Calculated properties

Zr2ZnN (space group C2/m, monoclinic) / LDA / near-Fermi-level density of states (DOS, window half-width ≈ 0.4 eV): 0.512 states/eV per atom
CdZn4STe4 (space group I-4, tetragonal) / r²SCAN / average volume per atom: 28 A^3/atom
Ga4NAs2Sb (space group I-4) / r²SCAN / lattice parameter a: 5.513 angstrom / lattice constant c: 10.84 angstrom / crystallographic density Dx: 5.690 g cm⁻³ / mean nearest-neighbour distance: 2.203 angstrom
nickel germanide (space group P2_13, cubic) / PBEsol+DMFT / long-time d-shell moment in the paramagnet (maximum over sites): 0.041 μB / largest instantaneous d-shell magnetic moment: 0.973 μB / quasiparticle mass enhancement factor m*/mb: 1.187